Computed values

Pt(111) with adsorbed HF by detailed balance with unit sticking on optB88-vdW//rev-vdW-DF2 (remark: the same calculation in rev-vdW-DF2 missed its lab check on binding energies) -> base-10 logarithm of the desorption rate constant in s⁻¹ at 200 °C 11.2, base-10 logarithm of the desorption rate constant in s⁻¹ at 300 °C 11.4, base-10 logarithm of the desorption rate constant in s⁻¹ at 400 °C 11.5
CuH adspecies on the Al termination of CuAl2(001) (theta phase) by rev-vdW-DF2 -> net Bader charge of the adsorbate -1.29 e, ΔΦ upon adsorption (1 adsorbate per 1.46 nm²) 0.20 eV, largest harmonic frequency of the adsorbed species 1326 cm⁻¹
an adlayer of atomic Si on Ni-terminated δ-Ni2Si(100) (axes b < a < c), 1.05 nm² cell by rev-vdW-DF2 (remark: not checked against measurements) -> average formation energy per adsorbate with respect to SiH4 and H2 gases, 1.0 adsorbates/nm² -0.67 eV, average formation energy per adsorbate with respect to SiH4 and H2 gases, 3.8 adsorbates/nm² -0.71 eV, average formation energy per adsorbate with respect to SiH4 and H2 gases, 7.6 adsorbates/nm² -0.69 eV, average formation energy per adsorbate with respect to SiH4 and H2 gases, 9.6 adsorbates/nm² -0.62 eV, average formation energy per adsorbate with respect to SiH4 and H2 gases, 11.5 adsorbates/nm² -0.59 eV, average formation energy per adsorbate with respect to SiH4 and H2 gases, 13.4 adsorbates/nm² -0.55 eV
*CH3CH2CH2C → *CH3CH2CHC + *H on the Ni/Si-terminated NiSi(111) facet by rev-vdW-DF2 -> C-H separation at the saddle point for the dissociating bond 1.57 angstrom, modulus of the imaginary harmonic frequency of the transition structure on a rigid slab 790 cm⁻¹, net Bader charge of the adsorbate at the transition state -1.76 e, zero-point energy contribution to the forward activation barrier -0.14 eV
CH3 adsorbed on W(110) by RPBE//rev-vdW-DF2 (remark: the same calculation in rev-vdW-DF2 missed its lab check on binding energies) -> harmonic-oscillator adsorption free energy at 10 Pa, 200 °C -0.86 eV, harmonic-oscillator adsorption free energy at 10 Pa, 300 °C -0.61 eV, harmonic-oscillator adsorption free energy at 10 Pa, 400 °C -0.36 eV
the reaction chd* → cyclo[CH2CHCHCHCHCH]* + H* on Mo/N-terminated β-Mo2N(001), chd: 1,3-cyclohexadiene by r2SCAN+rVV10//rev-vdW-DF2 (remark: the same calculation in rev-vdW-DF2 missed its lab check) -> activation barrier relative to the adsorbed reactant 0.60 eV, transition-state energy relative to the gas-phase reactant -2.42 eV
BaTiO3 crystallized in a perovskite lattice, (001) film at +3% biaxial strain, space group Amm2 by DD-PBE0 on r2SCAN+rVV10 geometries (remark: not checked against measurements) -> calculated electronic band gap 4.1 eV
InGaZnO4 (amorphous, low density, 4.75 g/cm³), O atom (neighbours Ga at 1.84 Å (which has 4 O), Zn at 1.88 Å (3 O), Ga at 1.98 Å (3 O); 3.1 Å from the defect) at an O vacancy (charge 0; the missing O was bonded to 1 Ga and 2 Zn; nearest metals Ga at 1.5 Å, Zn at 1.7 Å, Zn at 2.8 Å, In at 3.1 Å and Ga at 3.6 Å), 1 eV smearing, energy calibration from the experimental ZnO peak position by r2SCAN with a full core hole (remark: such values missed their lab check; a learned potential made the glass) -> X-ray absorption onset E_onset at the O K edge (0.25 Mb criterion) 531.84 eV, O K-edge XAS intensity-weighted average energy (IWAE, 528–548 eV) 538.34 eV, O K-edge XANES peak energy (peak 1 of 3) 534.1 eV, energy of the 2nd of 3 peaks in the O K-edge XANES 537.6 eV, O K-edge absorption peak energy (3rd of 3 peaks) 540.3 eV
polar orthorhombic (Pca21) ZrO2 with Y on 6.25% of the cation sites, Sc on 6.25% of the cation sites and compensating vacancies on 3.12% of the O sites, stress-free, one quasi-random Zr28Y2Sc2O62 cell, single domain, axis 1 the long one and 3 along the polarization as counted from fluorite by DFT (r2SCAN) (remark: not checked against measurements; a more distorted form of the stress-free polar phase is lower) -> 33 component of the piezoelectric stress tensor e -0.87 C m⁻², 31 component of the piezoelectric stress tensor e -0.73 C m⁻², 32 component of the piezoelectric stress tensor e -1.55 C m⁻², 15 component of the piezoelectric stress tensor e -0.04 C m⁻², 24 component of the piezoelectric stress tensor e 0.74 C m⁻²
the reaction Ru(C6H6)(chd)* + O* → Ru(cyclo[CCHCHCHCHCH])(chd)* + OH* on Ru(0001), chd: 1,3-cyclohexadiene by rev-vdW-DF2 -> C-H separation at the saddle point for the dissociating bond 1.53 angstrom, hydrogen-oxygen distance in the activated complex (bond being formed) 1.14 angstrom, modulus of the imaginary harmonic frequency of the transition structure on a rigid slab 879 cm⁻¹, net Bader charge of the adsorbate at the transition state -0.85 e, zero-point energy contribution to the forward activation barrier -0.16 eV
surface-hydroxylated anatase TiO2(001) (4.7 OH_t/nm²), Cl atom (in Cl2HOTi; bonded to Ti; one of 2 alike) of the adsorbed product of the step O-TiCl3* + H2O → O-TiCl2(OH)* + HCl (earlier: TiCl4 binds at O-H and loses Cl as HCl), 0.78 nm⁻² coverage by r2SCAN ΔSCF on r2SCAN+rVV10 geometries (remark: its lab check passed, but had no case like this; the real surface's full reconstruction is left out; the product may have lower forms) -> Cl 2p3/2 binding energy (referenced to the vacuum level of the adsorbate-free surface, calibrated to one measured line) 204.12 eV
second transition state in the aqueous cleavage of the Ga-P bond of Ga(OH)2(H2O)-PH2 (a cluster model of GaP) by acid hydrolysis with H3O⁺, 6 further explicit waters, etchant at 1 mol/L, hydrolysis; at this point: Ga-P breaks by B3LYP-D4/C-PCM -> length of the Ga–P bond to the leaving group 3.059 angstrom, absolute value of the imaginary frequency 35 cm⁻¹